Simulation summary

dilute solid solution of antimony in rhodium held at 150 °C and −1.5 GPa / PBEsol barriers and modes in the five-frequency model (remark: positive pressure is hydrostatic tension) / log₁₀ D_solute (cm²/s): -46.15
dilute solid solution of gold in copper held at 410 °C and −1.5 GPa / PBEsol barriers and modes in the five-frequency model (remark: positive pressure is hydrostatic tension) / log₁₀ D_solute (cm²/s): -17.40
dilute solid solution of antimony in copper held at 250 °C and −0.5 GPa / PBEsol barriers and modes in the five-frequency model (remark: positive pressure is hydrostatic tension) / log₁₀ D_solute (cm²/s): -18.83
dilute solid solution of thallium in copper held at 450 °C and −0.5 GPa / PBEsol barriers and modes in the five-frequency model (remark: positive pressure is hydrostatic tension) / log₁₀ D_solute (cm²/s): -14.59
dilute solid solution of antimony in silver held at 520 °C and −1.5 GPa / PBEsol barriers and modes in the five-frequency model (remark: positive pressure is hydrostatic tension) / log₁₀ D_solute (cm²/s): -12.64
dilute solid solution of tin in copper held at 200 °C and +0.8 GPa / PBEsol barriers and modes in the five-frequency model (remark: positive pressure is hydrostatic tension) / log₁₀ D_solute (cm²/s): -20.60